PBEsol predicts that NiMg (Pm-3m) has a near-Fermi-level density of states (DOS, window half-width ≈ 0.2 eV) of 0.628 states/eV per atom.
PW91 gives L11 CuNi (R-3m) (remark: doubtful: it includes the strain energy of another functional's geometry) a formation energy per atom of 0.04 eV atom⁻¹.
HSE06@PBE gives Ga3AlN4 (Pm, No. 6) (at 20 GPa) a calculated bandgap of 4.47 eV. Experiment gives Al0.25Ga0.75N (alloy) an optical gap of 4.2 eV (film, nanostructure, 10 K, approximate absorption edge, waveguide layer in GaN quantum dot heterostructure, photoluminescence excitation).
PBEsol gives Al4P3As (Amm2) a hole effective mass (harmonic mean over directions) of 0.308 m₀.
revPBE gives magnesium silicon phosphide (R-3m, No. 166) a N(EF) of 0.380 states/eV per atom and an average vF of 8.350 10⁵ m/s.
LDA gives ScCd3C (Pm-3m) (on the lattice of ScAg3C) (remark: doubtful) a bulk modulus B of 186 GPa.
MACE-MPA-0 (machine-learned potential) predicts that BaPbSn2O6 (P4/mmm, No. 123) has a volume per atom of 14.3 Å³ per atom.
PBEsol gives Sc2InBN4 (P2/m) (remark: doubtful) an average high-frequency dielectric constant of 8.197 and a zero-frequency electronic refractive index (directional average) of 2.863.
PET-MAD-S 1.6 (machine-learned potential) predicts that PbSi3C2Ge2 (P3m1, No. 156) (remark: without LO-TO splitting) has a highest phonon wavenumber at q = 0 (without LO–TO splitting) of 758 1/cm.
r2SCAN gives InLiP2O6 (C2, No. 5) a calculated direct gap Eg,dir of 3.184 eV.
PBEsol gives hexagonal nickel(II) telluride a resistivity–mean free path product in the basal plane of 9.536 10⁻¹⁶ Ω m² and a ρ0 × λ (∥ c) of 6.147 10⁻¹⁶ Ω m².
r2SCAN predicts that WMo3N4 (P-3m1, No. 164) (-2.25% uniaxial strain along [0001]) has a lattice parameter a of 2.864 Å, a c-axis length of 11.21 Å, a density of 11.01 g cm⁻³, an avg. NN distance rNN of 2.151 Å, a minimum distance from N to its nearest neighbors of 2.131 Å and a distance from N to its farthest first-shell neighbor of 2.196 Å.